First-principles data

a free-standing (100) film of 8 cation layers cut from anatase (I41/amd) TiO2, at -2% biaxial strain, bare
functional: one-shot HSE06 on r²SCAN+rVV10 orbitals and geometries
remark: not checked against measurements; these methods wrongly put other TiO2 phases below rutile
energy relative to the bulk rutile (P42/mnm) phase without strain: 109.8 meV per cation
energy of the equally strained crystal that it was cut from relative to the bulk rutile (P42/mnm) phase without strain: -63.2 meV per cation